Calculated properties

La2Cd6SiGe in Amm2, no. 38
functional: PET-OMat-S (machine-learned potential)
bulk modulus: 60 GPa

HfH2Te2 in C2/m, no. 12
functional: r2SCAN+D3(BJ)
bulk modulus: 12 GPa

Zn2Pd6B in Fm-3m, on the lattice of Mg2Pd6B
functional: GGA-PBEsol
bulk modulus: 149 GPa

TiSn2NbSe8 in P3m1, no. 156, lattice parameters set to TiSn2NbS8 values
functional: r2SCAN+D3(BJ)
bulk modulus: 76 GPa

Fe2RhCo2NiGa2 in P-4m2, no. 115
functional: r²SCAN
bulk modulus: 191 GPa

Sr2InBi5 in I4/mmm, no. 139
functional: HSE
bulk modulus: 43 GPa

Pb2AlNbO6 in Fm-3m, no. 225
functional: optB88-vdW
bulk modulus: 172 GPa

BaMn2PBi in I4mm, no. 107
functional: MACE-MPA-0 (machine-learned potential)
remark: not the ground state
bulk modulus: 53 GPa

ScPt5Sn2 in I4/mmm, no. 139
functional: PET-OMAD-S (machine-learned potential)
bulk modulus: 163 GPa

La4TiPS2 in P2/m, no. 10
functional: PET-OMat-S (machine-learned potential)
bulk modulus: 61 GPa

Au2N2C2SO in Pm, no. 6, lattice parameters set to Ag2N2C2SO values
functional: rev-vdW-DF2
bulk modulus: 18 GPa

TaPd6Sb in P4/mmm, no. 123
functional: r²SCAN
bulk modulus: 180 GPa

Ni2InCuSn4 in P-3m1, no. 164
functional: SevenNet-l3i5 (machine-learned potential)
bulk modulus: 71 GPa

NbIrSi in Pnma, no. 62
functional: GGA-PBEsol
bulk modulus: 264 GPa

C6H4F4Br2As2 in P-1
functional: rVV10
bulk modulus: 11 GPa

HfRhIn5 in P4/mmm
functional: GGA-PBEsol
bulk modulus: 95 GPa

Co2MnGa in Pm-3m
functional: PET-OMat-S (machine-learned potential)
bulk modulus: 177 GPa

Ag2CoNiAl4 in P4mm, on the lattice of Ru2CoNiAl4
functional: GGA-PBEsol
bulk modulus: 215 GPa

TaWIrPt5 in Amm2, no. 38
functional: HSE
bulk modulus: 311 GPa

Hf3Mn5Zn2 in Amm2, no. 38
functional: PET-OMat-S (machine-learned potential)
bulk modulus: 113 GPa

La4SbP2S in P2/m, no. 10
functional: HSE
bulk modulus: 72 GPa

GaAl3P3As in R3m, on the lattice of GaAl3P3Sb
functional: LDA
bulk modulus: 65 GPa

MnFePtNi in Pmmm, no. 47
functional: PET-OMat-S (machine-learned potential)
bulk modulus: 243 GPa

W2B3 in Cmcm, no. 63
functional: GGA-PBEsol
bulk modulus: 347 GPa